Simulation summary

[RPBE//rev-vdW-DF2] the reaction Mo(N(CH3)2)4* → Mo(N(CH3)2)3* + N(CH3)2* on Mo(110) (remark: this method puts whole depositions too far uphill): reaction energy E_rxn, non-interacting separate adsorbates = -2.10 eV
[rev-vdW-DF2//r2SCAN+rVV10] Ru(0001)-(2×2)-O (0.25 ML, hcp sites), reaction aniline → NHPh* + H* (by N-H scission, with the H going to the surface's O), 1.01 nm² supercell (remark: not checked against measurements): E(adsorbed products) − E(separated reactants) = -0.84 eV